r²SCAN+rVV10 run on polar Pca2₁ ZrO₂ with cation-site fractions of 12.5% Lu and 12.5% Nb, stress-free, one quasi-random Zr24Lu4Nb4O64 cell, uniform polarization reversal through the tetragonal structure (remark: not checked against measurements) finished: polarization reversal barrier = 32.7 meV per formula unit, E_reversed − E_initial (dopants fixed in place) = -1.3 meV per formula unit, P_s along c (ΔP/2) = 53.6 μC/cm²
r²SCAN-D4//ωB97X-D3(BJ) run on gaseous ZrCl4(C2H4), name: tetrachloro(ethylene)zirconium (remark: not checked against measurements) finished: vertical ionization potential = 10.19 eV, electron affinity (vertical) = 1.15 eV, EA_adiab = 2.12 eV, vertical detachment energy of the anion = 3.26 eV
DFT-r2SCAN run on CuAu-I ordered InGaAs2 (space group P-4m2), interstitial Al, an ordered alloy, in the lowest form on its migration path (remark: not checked against measurements) finished: ΔV_rel (q = +3, E_F = E_V) = 28.6 Å3, relaxation volume at charge +3, Fermi level at the bottom of the conduction band = 74.7 Å3
r²SCAN+rVV10 run on Cu (111), bare, tris(dimethylamino)(methyl)silane adsorbed, 0.88 nm² cell finished: shortest adsorbate–surface N–Cu distance (N of the adsorbate, Cu of the surface) = 2.34 Å, maximum Si-N bond elongation upon adsorption = 4 %, adsorbate net charge from Bader analysis = 0.01 e
DFT-r2SCAN run on α-quartz silicon dioxide (space group P3₂21, no. 154), defect pair of substitutional sulfur on the oxygen site and substitutional phosphorus on the silicon site (S(O)–P(Si)), charge -1, C1 symmetry, local vibrational mode: the 2nd highest of 2 found about its light atoms, mostly of atoms other than the defect's P, in a phonon gap (remark: its lab check passed, but had no case like this; further local modes may be missing) finished: harmonic frequency = 919 cm-1
HISS run on Si vacancy with added 2 H near the interface of SiO2 on 4H-SiC(11-20), 2.3 Å into the 4H-SiC from interface 1 (remark: one site in one model; the defect moves or rebonds away from this site; a broken-symmetry spin state; not checked against measurements) finished: energy change on passivation with the atomic chemical potential set by H₂ molecules and the Fermi level at the center of the 4H-SiC bandgap (negative if energy is released) = -2.62 eV
RPBE ΔSCF on r²SCAN+rVV10 geometries run on bare Mo(110), C atom (in C4H10Al; bonded to 3 H and C; 3.3 Å above the adsorbate-free surface's top heavy atom) of reacted AlEt3 (split into C4H10Al (on Mo) and C2H5 (on Mo)), coverage 0.89 per nm² (remark: not checked against measurements; other products may be lower) finished: core-level C 1s binding-energy shift (relative to C bonded to 3 H and C in gaseous AlEt3, after adding the adsorbate-free surface's work function) = -1.26 eV
ωB97X-D3(BJ) run on gaseous HCl, name: hydrogen chloride finished: q_Hirshfeld(Cl) = -0.13 e, q_Hirshfeld(H) = 0.13 e
DFT-r2SCAN run on interstitial H in amorphous In-Ga-Zn oxide (In:Ga:Zn = 3:1:1), charge -1, with H bonded to In at 1.83 Å, In at 2.29 Å, and 2.57 Å from the nearest O (remark: a learned potential made the glass; this method's wavenumbers just missed their lab check) finished: top harmonic frequency among the H vibrations = 1387 cm-1, Bader net charge on hydrogen = -0.45 e
CCSD(T)//ωB97X-D3(BJ) run on the gas-phase ion-pair formation e⁻ + ZnMe(OH) → Zn(OH)⁻ + CH3⁺ + e⁻ (remark: not checked against measurements) finished: minimum energy thermochemically required for the reaction at 0 K = 11.57 eV
CCSD(T)//PBE0-D3(BJ) run on gas-phase reaction Ir(MeCp)(CO)2 → Ir(MeCp)(CO) + CO (remark: not checked against measurements; a ground state's spin is unsure) finished: bond dissociation energy at 298 K (as an enthalpy) = 282.8 kJ mol⁻¹
DLPNO-CCSD(T)/CBS//B3LYP-D4 plus ωB97M-V/SMD solvation run on cleavage of the Si–H bond in Si(SiH₃)(OH)₂-H (Si cluster model) by aqueous HF₂⁻, 3 further explicit waters, etchant at 1 mol/L, associative path (remark: this method missed its lab check; the change with temperature is unreliable) finished: log10 k (Eyring, per bond, k in s⁻¹, 80 °C, 1 M etchant) = 3.1
DFT-PBEsol run on individual ruthenium adatom on a two-monolayer pseudomorphic niobium film on W(110) (remark: the same calculation in r2SCAN+rVV10 missed its lab check on metal adatoms; the added element's arrangement is assumed) finished: E_b of the adatom relative to the free atom (negative = bound) = -6.811 eV
harmonic transition-state theory on rev-vdW-DF2 run on surface reaction CH₂CCH₂_ads → CH₂CCH_ads + H_ads on single-crystal Ru(10-11) (remark: this method missed its lab check on barriers) finished: decadic logarithm of the forward rate coefficient in s⁻¹ at 200 °C = 11.3, decadic logarithm of the forward rate coefficient in s⁻¹ at 300 °C = 11.7, decadic logarithm of the forward rate coefficient in s⁻¹ at 400 °C = 11.9, lg(k_rev/s⁻¹) at 300 °C, site-normalised, unit coverages = 6.4, common logarithm of the reaction probability per molecule striking the surface from the gas at 300 °C = 0.0
LAK on r²SCAN geometries run on amorphous In-Ga-Zn oxide (In:Ga:Zn = 2:1:1), In atom (neighbours O at 2.06, 2.12, 2.16, 2.18 and 2.29 Å; nearest metal In at 3.07 Å; 2.04 Å from the defect) with the most spin in its sphere at an O vacancy (charge +1; the missing O was bonded to 3 In and 1 Zn; nearest metals In at 2.0 Å, Zn at 2.1 Å, In at 2.3 Å, In at 2.3 Å and In at 3.7 Å) (remark: not checked against measurements; a learned potential made the glass; it may ionize in a larger cell; the isotropic part lacks core polarization; this form is never the stable one in HSE06) finished: ¹¹⁵In Fermi contact hyperfine coupling = 1252 MHz, ¹¹⁵In hyperfine coupling tensor principal component (smallest in magnitude) = 1210 MHz, principal value of A(¹¹⁵In) with the second-largest magnitude = 1211 MHz, largest-magnitude principal value of the ¹¹⁵In hyperfine tensor = 1334 MHz
r²SCAN+rVV10 run on h-BN (space group P63/mmc), Ir on B's site (remark: the spin is unsure) finished: on-site magnetic moment of Ir in the -1 charge state, integrated over the PAW sphere = 0.44 μ_B, on-site magnetic moment of Ir in the -3 charge state, integrated over the PAW sphere = 0.47 μ_B
HSE06 on r²SCAN geometries run on a-InGaZnO₄ model prepared by cooling at 270 K/ps, O atom (bonded to 2 In, 1 Ga and 1 Zn at 2.00 to 2.16 Å), defect-free, quenched sample 8 (remark: such values missed their lab check; a learned potential made the glass) finished: C_Q(¹⁷O) = 2.52 MHz
r²SCAN+rVV10 run on monoclinic (P21/c) HfO2, clamped to the polar phase's (001) plane at -2% biaxial strain, in its own lowest orientation finished: mass density = 10.507 g/cm³, effective frequency of the polar phonons = 365 cm-1
r²SCAN+rVV10//rev-vdW-DF2 run on IrH(PF₃)₄* → IrH(PF₃)₃* + PF₃* on Ir(111) (remark: the same calculation in rev-vdW-DF2 missed its lab check; no saddle, as the path falls straight to the products; further bonds break past the saddle; the top lies below the separated reactants or products) finished: top of the proposed energy profile, referenced to the adsorbed reactant = -0.15 eV, E_max of the proposed path vs. gas-phase reactant = -1.12 eV
a collision-limit estimate on ωB97M-V//PBE0-D3(BJ) with Lindemann falloff run on gas-phase reaction HCOOH → HCO + OH (remark: not checked against measurements) finished: upper bound on the rate constant as log10(k/s⁻¹), 300 °C, 100 Pa N₂ = -27.3
optB88-vdW on rev-vdW-DF2 geometries run on bare (0001)-oriented cobalt surface, ordered monolayer of the amine C6H7N (R-NH2 → RNH2*, R = phenyl), 4.76 molecules per nm², 2 per cell (remark: not checked against measurements; noisy by about 0.05 eV) finished: substrate workfunction (WF) before SAM deposition = 5.23 eV
RPBE on r²SCAN+rVV10 geometries run on a shorted capacitor of wurtzite GaN (0001) between B-ended TiB2(0001) electrodes, 8 cation planes thick, AlB2-type TiB2 strained to fit the film, abrupt single-domain model (remark: not checked against measurements; the electrode is strained by up to 5.2%; carriers spilled into the film in r2SCAN+rVV10, so barriers and fields reflect a pinned band edge, not the interface) finished: internal electric field along the film normal (positive along the polarization) = 7.5 MV/cm
HSE06 (relaxed in HSE06) + transition-state theory with r²SCAN prefactors run on H_i defect in amorphous In-Ga oxide, cation ratio In:Ga = 1:1, 180-atom sample no. 8 (remark: a learned potential made the glass; the activation energy is too high, to judge by measurements) finished: activation energy of the defect's diffusivity at charge +1, 100 to 400 °C = 1.53 eV, log D_0 (base 10, D_0 in cm²/s) from the Arrhenius relation D = D_0 exp(-E_a/kT), q = +1, 100 to 400 °C = -0.6
DFT-r2SCAN run on GaAs (F-43m) at a substitutional C doping level of 3.4×10²⁰ cm⁻³ (Ga-site dopant fraction x = 1.56%), periodic array of neutral dopants, at the undoped r2SCAN lattice, no spin-orbit coupling (remark: not checked against measurements; its carriers are neither clearly free nor bound; the conduction band edge is ill-defined) finished: E(lowest split CBM level, doped) − E_CBM(undoped) = -0.587 eV, CB-edge spectral weight in the lowest split level = 29 %, E(2nd-lowest split CBM level, doped) − E_CBM(undoped) = 0.135 eV, spectral weight of the second-lowest CBM-derived level = 66 %